Computed values

r2SCAN+rVV10 predicts that a free-standing (111) film of 8 cation layers cut from polar orthorhombic (Pca21) HfO2 (polar axis c, with 4 H2O taken up on each face per 45 Å² cell) (remark: not checked against measurements; includes the effect of the field from its faces' net charge) has an excess stress per surface in the direction of the 7.11 Å cell edge (positive values tensile) of -1.82 N/m, a half the slab's total excess 2D stress perpendicular to the 7.11 Å lattice vector (tensile positive) of -0.82 N/m and a per-face excess shear stress magnitude along the 7.11 Å cell vector of 0.55 N/m.